{"formula": "monoclinic HfO2", "sg": "P21/c", "case": "interstitial Mo, charge -1, spin 1/2, about C1 symmetry", "xc": "DD-PBE0 on HSE06 geometries", "spin population summed over all Hf atoms [electrons]": -0.07, "spin population summed over all Mo atoms [electrons]": 0.89, "spin population summed over all O atoms [electrons]": 0.18}
{"formula": "HfZrO4", "sg": "Pc", "case": "interstitial O next to interstitial O, polar orthorhombic phase, Hf and Zr in alternate (001) planes, charge -1, spin 1/2, about C1 symmetry", "xc": "PBEsol on HSE06 geometries", "remark": "this charge is never the stable one", "spin population summed over all Hf atoms [electrons]": 0.02, "spin population summed over all O atoms [electrons]": 1.00, "spin population summed over all Zr atoms [electrons]": -0.01}